First-principles data

r²SCAN+rVV10 run on SnRu6Mo12Se24 [P1] finished: heat of formation = -0.6 eV atom⁻¹
r²SCAN run on monoclinic Pb2LaF7 [Cm] finished: heat of formation = -3.3 eV atom⁻¹
r²SCAN+rVV10 run on LiVSe2 [P63/mmc] finished: heat of formation = -1.1 eV atom⁻¹
r²SCAN run on orthorhombic Cu2ZnSiS4 [Pnma] finished: heat of formation = -0.6 eV atom⁻¹
r²SCAN run on tetragonal V4CuGe2As [I4/mcm] finished: heat of formation = -0.3 eV atom⁻¹
r²SCAN+rVV10 run on NaCaP [F-43m] finished: heat of formation = -1.0 eV atom⁻¹
r²SCAN run on tetragonal K2MgCl4 [I4/mmm] finished: heat of formation = -2.2 eV atom⁻¹
LDA run on HfSiO4 [I41/amd] finished: heat of formation = -3.5 eV atom⁻¹ [experiment: formation enthalpy -2050.6 kJ/mol (hafnon (zircon structure), 298 K, drop solution calorimetry)]
HSE06 run on trigonal BaMg2Bi2 [P-3m1] finished: heat of formation = -0.8 eV atom⁻¹
r²SCAN+rVV10 run on trigonal PbO2 [P-3m1] finished: heat of formation = -0.9 eV atom⁻¹ [experiment: PbO2 (P42/mnm): formation enthalpy -66.3 kcal/mol (298 K)]
vdW-DF3-opt2 run on β-ZrNI finished: heat of formation = -1.5 eV atom⁻¹
r²SCAN run on Rb2BeTiO4 [F-43m] finished: heat of formation = -2.7 eV atom⁻¹
HSE06+D3 run on tetragonal AgCuAl2Te4 [I-4] finished: heat of formation = -0.4 eV atom⁻¹
PBEsol run on NaBaMgCu [P4/nmm] finished: heat of formation = 0.0 eV atom⁻¹
r²SCAN run on rhombohedral Pt3Te2 [R32] finished: heat of formation = -0.3 eV atom⁻¹
r²SCAN+rVV10 run on tetragonal CsRh2B2 [I4/mmm] finished: heat of formation = -0.3 eV atom⁻¹
r²SCAN run on RbLaV2O7 [Amm2] finished: heat of formation = -2.9 eV atom⁻¹
r²SCAN+rVV10 run on trigonal SrGeTeO6 [P312] finished: heat of formation = -2.0 eV atom⁻¹
r²SCAN+rVV10 run on orthorhombic CrTeBr [Pmmn] finished: heat of formation = -0.7 eV atom⁻¹
r²SCAN run on pure-silica chabazite (SiO2) [R-3m] finished: heat of formation = -3.0 eV atom⁻¹ [experiment: SiO2 (crII): formation enthalpy -910.7 kJ/mol, or -3.1463 eV/atom (298.15 K)]
r²SCAN run on B2 LaAg finished: heat of formation = -0.3 eV atom⁻¹
rev-vdW-DF2 run on tetragonal Cs8BiTe [P4mm] finished: heat of formation = -0.4 eV atom⁻¹
r²SCAN+rVV10 run on monoclinic AuInCl6 [C2] finished: heat of formation = -0.9 eV atom⁻¹
r²SCAN+rVV10 run on K2ZnTe2 [Ibam] finished: heat of formation = -1.0 eV atom⁻¹